Calculations on tetragonal MgCaSr (I4mm) with r2SCAN meta-GGA yield a shear modulus of elasticity of 11.3 GPa, a tensile modulus of 28.3 GPa, a Poisson's ratio σ of 0.25, a ρ of 2.14 g/cc, a bulk modulus under hydrostatic loading of 19.1 GPa and an AU of 1.6. With r2SCAN meta-GGA, we obtain for monoclinic MnCa2Ge2 (C2/m) a shear modulus of elasticity of 43.6 GPa, a tensile modulus of 103 GPa, a Poisson's ratio σ of 0.19, a ρ of 4.14 g/cc, a bulk modulus under hydrostatic loading of 54.6 GPa and an AU of 0.24. Calculations on orthorhombic Al3Zn2Zr3 (Cmcm) with r2SCAN meta-GGA yield a shear modulus of elasticity of 77.1 GPa, a tensile modulus of 189 GPa, a Poisson's ratio σ of 0.23, a ρ of 5.57 g/cc, a bulk modulus under hydrostatic loading of 115 GPa and an AU of 0.44. Calculations on monoclinic Al2MgB28 (Cm) with r2SCAN meta-GGA yield a shear modulus of elasticity of 178 GPa, a tensile modulus of 406 GPa, a Poisson's ratio σ of 0.14, a ρ of 2.61 g/cc, a bulk modulus under hydrostatic loading of 187 GPa and an AU of 0.47. As measured, Mg0.5AlB14 (alloy, MgAlB14 type, orthorhombic, Imma) has a density of 2.6 g/cm³.